DFT results

The reaction B-O + H2 → B-H + H-O of one molecule with one B-O bond in BPSG oxide with atomic ratios B/Si = 3/14 and P/Si = 2/14 (simulation cell Si<sub>28</sub>B<sub>6</sub>P<sub>4</sub>O<sub>75</sub>) (at a representative 1.35 Å B–O bond, attacked B coordinated by 3 O, leaving O by 1 B and 1 Si, B–O–Si angle 142°) was studied in r²SCAN+rVV10 (remark: barely checked against measurements; the glass is a bond-switching model; probably about 0.2 eV too low, to judge by coupled cluster on molecules), where its transition-state energy (relative to the free gas and the empty glass) equals 2.06 eV and its activation barrier (from the molecule's lowest state beside the bond) equals 2.16 eV.
An In atom (bonded to 5 O; to 6 O without the defect; 2.67 Å from the defect) at an O vacancy (charge +2; the missing O was bonded to 2 In, 1 Ga and 1 Zn; nearest metals Ga at 2.0 Å, Zn at 2.0 Å, In at 2.2 Å, In at 2.7 Å and In at 2.8 Å) in low-density amorphous InGaZnO<sub>4</sub> (5.53 g/cm³) was studied in r²SCAN (remark: not checked against measurements; a learned potential made the glass; without the cell's charged background, about 0.2 eV higher per unit of positive charge; with the core hole its sign may differ), where its initial-state In 1s binding-energy shift (relative to its element's mean in the defect-free film) equals 0.14 eV and its initial-state In 1s binding-energy shift (relative to the same atom without the defect) equals 0.30 eV.
Within r²SCAN, an O atom (bonded to 1 In and 2 Ga at 1.82 to 2.19 Å) in amorphous In-Ga-O with In:Ga = 1:1 (no defects, quench #2) (remark: such values missed their lab check; a learned potential made the glass) is found to have a quadrupole coupling C_Q of ¹⁷O of 4.93 MHz and a field-gradient asymmetry η of 0.28.
the gas-phase dissociation SiF2ClI → SiFClI + F was studied in CCSD(T)//ωB97X-D3(BJ) (remark: not checked against measurements), where its bond dissociation energy at 0 K equals 6.66 eV.
An O atom (bonded to 3 In; 2.70 Å from the defect) at interstitial H (charge -1; as a hydroxyl; nearest metals Zn at 2.6 Å, In at 2.6 Å, Zn at 3.0 Å, In at 3.0 Å and In at 3.2 Å) in amorphous In-Ga-Zn oxide (In:Ga:Zn = 5:1:3) was studied in r²SCAN (remark: such values missed their lab check; a learned potential made the glass; it may ionize in a larger cell; metals trap two of the electrons, and in HSE06 such forms are almost never as stable as charge +1; includes a lasting rearrangement of the glass), where its quadrupole coupling C_Q of ¹⁷O equals 6.04 MHz and its field-gradient asymmetry η equals 0.50.
A free-standing 0.65 nm diameter [2-1-10] nanowire of VSi<sub>2</sub> (vanadium disilicide) [P6<sub>2</sub>22, no. 180] (wire stoichiometry V<sub>4</sub>Si<sub>8</sub>, 12 atoms in the 1D unit cell, temperature 300 K, axial current flow) was studied in PBEsol on rescaled r²SCAN geometries (remark: not checked against measurements; partly reconstructed from the ideal cut; functionals differ widely on its moments), where its ballistic conductance (Fermi level shifted by -0.2 eV) equals 1.89 G₀, its ballistic conductance (Fermi level shifted by -0.1 eV) equals 2.41 G₀, its ballistic conductance (Fermi level shifted by +0.1 eV) equals 1.99 G₀ and its ballistic conductance (Fermi level shifted by +0.2 eV) equals 2.54 G₀.
An ordered monolayer of the aminosilane C10H17NSi (O-H* + R-SiMe2(NMe2) → O-SiMe2R* + HNMe2, R = phenyl) on β-phase Si<sub>3</sub>N<sub>4</sub>(0001) (areal densities: OH 6.0 nm⁻², NH 6.0 nm⁻²) (coverage 2 molecules nm⁻², 1 per surface cell) was studied in rev-vdW-DF2, where its mean number of bonds to the surface equals 1 per molecule and its bond length from the molecule's Si to the surface's O equals 1.68 Å.
Si in place of one Co atom in the top plane of the ferromagnetic Co(0001) surface was studied in BEEF-vdW on rescaled rev-vdW-DF2 geometries (remark: the same calculation in rev-vdW-DF2 missed its lab check on pure metals), where its substitution energy (Si taken from solid Si, Co returned to ferromagnetic solid Co) equals -1.28 eV and its segregation energy (from the like site 4.0 Å deep, negative if this site is favored) equals -0.43 eV.
Within HSE06 on r²SCAN geometries, an O atom (bonded to 4 In; 3.68 Å from the defect) at an O vacancy (charge +2; the missing O was bonded to 4 In; nearest metals In at 2.0 Å, In at 2.4 Å, In at 2.5 Å, In at 2.7 Å and In at 3.2 Å) in In<sub>2</sub>O<sub>3</sub> in the amorphous state (remark: such values missed their lab check; a learned potential made the glass; includes a lasting rearrangement of the glass) is found to have a quadrupole coupling C_Q of ¹⁷O of 2.27 MHz.
an isolated system of one neutral potassium atom and one neutral palladium atom (lowest electronic state identified) was studied in scalar-relativistic r²SCAN, where its highest occupied orbital energy (1.2 Å apart) equals -3.32 eV, its highest occupied orbital energy (1.3 Å apart) equals -3.23 eV, its highest occupied orbital energy (1.4 Å apart) equals -3.16 eV, its highest occupied orbital energy (1.5 Å apart) equals -3.11 eV, its highest occupied orbital energy (1.6 Å apart) equals -3.10 eV and its highest occupied orbital energy (1.8 Å apart) equals -3.13 eV.
Within ωB97M-V//ωB97X-D3(BJ), gaseous SiF2(OiPr) (name: difluoro(isopropoxo)silicon) is found to have a Si 3s share of the orbital emptied by vertical ionization of 35 %, a Si 3p share of the orbital emptied by vertical ionization of 28 %, a O 2p share of the orbital emptied by vertical ionization of 14 %, a F 2p share of the orbital emptied by vertical ionization of 13 %, a share of the orbital emptied by vertical ionization that lies outside the free atoms' occupied shells of 7 % and a root-mean-square radius of the orbital emptied by vertical ionization of 1.6 Å.
tetragonal P42/nmc ZrO<sub>2</sub> with Ce substituting 6.25% of the cations (coherent with the (111) plane of the polar phase at 0% biaxial strain, in its own most stable orientation, one SQS supercell (Zr<sub>30</sub>Ce<sub>2</sub>O<sub>64</sub>)) was studied in r²SCAN+rVV10, where its mean Born effective charge of Ce equals 5.42 e, its mean Born effective charge of Zr equals 5.47 e and its mean Born effective charge of O equals -2.74 e.
Within r²SCAN, tetragonal (P42/nmc) Hf0.5Zr0.5O2 with Gd on 6.25% of the cation sites and compensating vacancies on 1.56% of the O sites (stress-free, one quasi-random Hf15Zr15Gd2O63 cell) (remark: not checked against measurements; the tetragonal cell is distorted, and is tetragonal only on average; the cell is held, and may deform if free) is found to have a mean optical permittivity of 4.84.
Hf(MeCp)2Me(OMe) adsorbed on Si(100)-(2×1), with one OH and one H on each dimer, and every OH on the same side of the row (coverage 0.42 per nm², intact) was studied in ωB97M-V//r²SCAN+rVV10 (remark: not checked against measurements), where its adsorption energy (negative if bound) equals -1.03 eV.
Within ωB97M-V without VV10//ωB97X-D3(BJ), gaseous PtOF (name: fluorooxoplatinum) (remark: not checked against measurements; a ground state's spin is unsure) is found to have a mean static electronic polarizability of 5.58 Å³.
W in place of one Mo atom 4.6 Å below the Mo/Si-terminated tetragonal MoSi2(110) surface was studied in RPBE on rescaled rev-vdW-DF2 geometries (remark: the same calculation in rev-vdW-DF2 missed its lab check on pure metals), where its substitution energy (W taken from solid W, Mo returned to solid Mo) equals 0.45 eV.
F on O's site in amorphous In-Ga-Zn oxide (In:Ga:Zn = 2:1:2) (at an O site originally bonded to Ga at 1.90 Å, Zn at 2.05 Å, Zn at 2.05 Å, Zn at 2.05 Å, Fermi level at the conduction band minimum, against ½F2 and ½O2) was studied in DD-PBE0 (remark: a learned potential made the glass; not checked against measurements; one site in one model), where its formation energy (charge +1) equals -0.69 eV.
Within RPBE//rev-vdW-DF2, the reaction Ni(CO)* → Ni* + CO* on Ni-terminated δ-Ni2Si(100) (axes b < a < c) is found to have an activation barrier from the adsorbed reactant of 0.52 eV.
An O atom (bonded to 2 In and 2 Zn; 3.20 Å from the defect) at interstitial H (charge +1; as a hydroxyl; nearest metals Zn at 2.2 Å, Zn at 2.5 Å, In at 2.6 Å, In at 2.8 Å and In at 2.8 Å) in amorphous InGaZnO_x (In/Ga/Zn molar ratio 1/1/2) was studied in r²SCAN (remark: such values missed their lab check; a learned potential made the glass), where its quadrupole coupling C_Q of ¹⁷O equals -2.68 MHz and its field-gradient asymmetry η equals 0.85.
Within r²SCAN + one-dimensional multiphonon theory with HSE06 coupling, V<sub>Al</sub> in α-aluminium oxide [R-3c, no. 167] (N↑ − N↓ equivalent to 3 μB at q = 0 and 2 μB at q = -1) (remark: the spin is unsure; from an extrapolated curve; other routes probably dominate; such values missed their lab check badly, and real capture can be far faster) is found to have a direct multiphonon capture cross-section at 300 K (hole capture at charge -1) of 1.9e-16 cm².
Within ωB97M-V//ωB97X-D3(BJ), F atom loss from gaseous SiF<sub>2</sub>(OH) to form SiF(OH) (remark: not checked against measurements) is found to have a bond dissociation energy at 0 K of 4.30 eV.
gaseous C3H6 (name: propene) was studied in ωB97X-D3(BJ), where its shortest C-H bond length equals 1.085 Å, its longest C-H bond length equals 1.094 Å, its shortest C-C bond length equals 1.326 Å and its longest C-C bond length equals 1.500 Å.
An O atom (neighbours Zn at 1.96 Å (which has 4 O), In at 2.07 Å (5 O), In at 2.34 Å (6 O)) in amorphous In-Ga-Zn oxide (In:Ga:Zn = 3:1:2) (defect-free, quenched sample 3, 1 eV broadening, energy scale calibrated to ZnO's measured peak) was studied in LAK with a full core hole on r²SCAN geometries (remark: such values missed their lab check; a learned potential made the glass), where its onset of the O K-edge absorption (where the cross-section reaches 0.25 Mb) equals 530.71 eV, its centroid of the O K-edge absorption (over 528 to 548 eV) equals 538.02 eV, its peak energy of the O K-edge absorption (1st of 3 peaks) equals 532.8 eV, its peak energy of the O K-edge absorption (2nd of 3 peaks) equals 536.3 eV and its peak energy of the O K-edge absorption (3rd of 3 peaks) equals 543.1 eV.
substitutional N on the O site in amorphous In-Ga-O (In:Ga = 2:1) (O site with d(O–Ga) = 1.90 Å and d(O–In) = 2.14, 2.20, 2.43 Å in the defect-free cell) was studied in HSE06 (remark: a learned potential made the glass; not checked against measurements, and a related check on crystals missed; a single hole may be bound too weakly; one site in one model), where its transition level below conduction band (+1/0) equals 0.45 eV, its transition level below conduction band (0/-1) equals 0.70 eV, its transition level above valence band (+1/0) equals 1.99 eV and its transition level above valence band (0/-1) equals 1.73 eV.